Simulation summary

At the hybrid DFT (HSE06) level, a single oxygen vacancy with an added NH unit near the amorphous Al2O3/amorphous InGa3Zn2O8 heterointerface (0.3 Å into the amorphous InGa3Zn2O8 from interface 1) (remark: one site in one model; includes a wider rearrangement of the stack; a lower structure may be missing; not checked against measurements) shows an E_pass (N2 and H2 molecular references, < 0 if exothermic) at EF = E_midgap of amorphous InGa3Zn2O8 of 2.05 eV and a NH3 passivation energy with H2 as by-product, negative when exothermic, Fermi level mid-gap in amorphous InGa3Zn2O8 of 3.16 eV.
At the DFT (r2SCAN) level, an O vacancy with added NH near the interface of amorphous SiO2 on amorphous InGaZnO4 (0.8 Å into the amorphous InGaZnO4 from interface 1) (remark: one site in one model; a lower structure may be missing; not checked against measurements) shows an E_pass (N2 and H2 molecular references, < 0 if exothermic) at EF = E_midgap of amorphous InGaZnO4 of 0.06 eV and a NH3 passivation energy with H2 as by-product, negative when exothermic, Fermi level mid-gap in amorphous InGaZnO4 of 1.05 eV.